Computed values

When Ca1 Ge2 Pd1 Rh1 (I-4m2, tetragonal) is calculated with PET-OMat-S (machine-learned potential), the elastic constant C44 is 40.59 GPa, the Poisson's ratio (Hill average) is 0.338, the longitudinal speed of sound in a polycrystal is 4.333 km/s, the transverse speed of sound in a polycrystal is 2.143 km/s and the elastic Debye temperature is 269.8 K. When Co3 Fe2 Ni1 Pt2 (Amm2, orthorhombic) is calculated with PET-OMat-S (machine-learned potential) (remark: without LO-TO splitting), the highest zone-center phonon frequency is 296 cm⁻¹. We ran B3LYP on ordered InTe0.25S0.75 (P2_1, monoclinic) and found that its calculated band gap is 2.15 eV. When Sn2Zr2S7Se (P3m1) is calculated with PET-OMat-S+D3(BJ) (machine-learned potential), the volume is 22.5 Å³ per atom.